Calculated properties

r2SCAN+rVV10 gives O4TaV (space group No. 113) a net magnetic moment μ of 0.0 Bohr magnetons per atom. r2SCAN gives a neutral zinc vacancy in S4SiZn2 (space group No. 5) a M_tot(with vacancy) − M_tot(pristine) of 0.00 μ_B. r2SCAN gives Fe2PtSi(1 1 0) surface (space group No. 216) an electron work function of 4.8 eV. r2SCAN predicts that BaOSc2 (space group No. 115) (NM calculation) has a calculated bandgap of 0.0 eV. r2SCAN gives Mo2ScTc2Ti2(21-37) surface (space group No. 166) a surface energy σ of 2.6 J/m^2. r2SCAN gives ordered Na0.75Li0.25PtAsS2 (space group No. 1) an energy separation between the CBM and the opposite-spin conduction band edge of 0.00 eV, a vertical energy gap from the conduction band edge to the next band up of 0.33 eV, a smallest energy separation to the next band among states near the valence band maximum of 0.01 eV, a lowest hole effective mass in any crystal direction of 0.73 m0, a highest hole effective mass in any crystal direction of 4.36 m0 and a depth of the highest opposite-spin valence state below the valence band maximum of 0.00 eV. r2SCAN gives Cr2O6Sn(2 1 0) surface (space group No. 136) a surface energy σ of 1.2 J/m^2. r2SCAN+U+rVV10 predicts that Ba2Ca5AgW8O32 (space group P1) (remark: the magnetic order is undecided) has a maximum local magnetic moment of 0.47 μ_B, a saturation magnetisation μ_0M_s of 0.02 T and an energetic preference for ferromagnetism over the lowest-lying alternative ordering of 0.0 meV per magnetic atom. r2SCAN+rVV10 predicts that the (100) surface of InNHF (space group P21) has a semilocal IP of 6.93 eV and a CBM depth below vacuum (semi-local functional) of 5.09 eV. HSE06 gives Ag5As12InO48Pb3Zn8 (space group No. 5) a calculated bandgap of 1.3 eV. r2SCAN predicts that the (132) surface of Ti9N7 (space group C2/m) has a surface energy σ of 1.7 J/m^2. r2SCAN+rVV10 predicts that Cs2HfNa2O4 (space group No. 72) has a crystallographic density Dx of 5.17 g cm⁻³ and an atomization energy per atom of 4.72 eV/atom. r2SCAN gives Li8MgNi (space group No. 129) a volume per atom of 19 Å³ per atom. r2SCAN+rVV10 predicts that P5Sb (space group No. 10) has a calculated bandgap of 0.0 eV. r2SCAN gives Li2PdZn (space group No. 216) a volume per atom of 14 Å³ per atom. r2SCAN+rVV10 predicts that CTeY2 (space group No. 194) has a net magnetic moment μ of 0.0 Bohr magnetons per atom.